## low-cristobalite SiO₂ (101) facet terminated by single silanols at 4.9/nm², C atom (in C8H14HfNO; bonded to 3 H and N; one of 2 alike) of the adsorbed product of the step O-Hf(C5H5)(NMe2)2* + MeOH → O-Hf(C5H5)(NMe2)(OMe)* + HNMe2 (earlier: HfCp(NMe2)3 binds at O-H and loses NMe2 as HNMe2), adsorption density 0.61 nm⁻²
HSE06 ΔSCF on r2SCAN+rVV10 geometries results
remark: not checked against measurements; the product may have lower forms
core-level C 1s binding-energy shift (relative to C bonded to 3 H and N in gaseous HfCp(NMe2)3): 0.14 eV

## clean Ru(0001) surface, C atom (in C3H7Cl2Si; bonded to 2 H, C and Si) of reacted Si(nPr)Cl3 (split into C3H7Cl2Si (on Ru) and Cl (on Ru)), adsorption density 0.99 nm⁻²
PBEsol ΔSCF on r2SCAN+rVV10 geometries results
remark: not checked against measurements; other products may be lower
core-level C 1s binding-energy shift (relative to C bonded to 2 H, C and Si in gaseous Si(nPr)Cl3, after adding the adsorbate-free surface's work function): -1.50 eV

## clean α-Al₂O₃(0001), C atom (in CH3; bonded to 3 H, and to Al of the surface) of reacted SiMe3F (split into C2H6FSi (on Al and O) and CH3 (on Al)), adsorption density 0.73 nm⁻²
PBEsol ΔSCF on r2SCAN+rVV10 geometries results
remark: not checked against measurements; other products may be lower
core-level C 1s binding-energy shift (relative to C bonded to 3 H and Si in gaseous SiMe3F): -1.84 eV

## clean Mo(110) surface, C atom (in C4H9S; bonded to 2 H and 2 C; the higher in binding energy of 2 such) of reacted BuSH (split into C4H9S (on Mo) and H (on Mo)), adsorption density 0.89 nm⁻²
RPBE ΔSCF on r2SCAN+rVV10 geometries results
remark: not checked against measurements; other products may be lower
core-level C 1s binding-energy shift (relative to C bonded to 2 H and 2 C in gaseous BuSH, 1.52 and 1.53 Å from its heavy neighbours, after adding the adsorbate-free surface's work function): -1.09 eV

## F-terminated m-HfO₂(1̄11) (18.3 F nm⁻²), C atom (bonded to 3 H and C) of intact adsorbed EtOH, adsorption density 0.76 nm⁻²
PBEsol ΔSCF on r2SCAN+rVV10 geometries results
remark: not checked against measurements; the surface is metastable, as it has a lower form; a bond of the surface opens
core-level C 1s binding-energy shift (relative to C bonded to 3 H and C in gaseous EtOH): 0.25 eV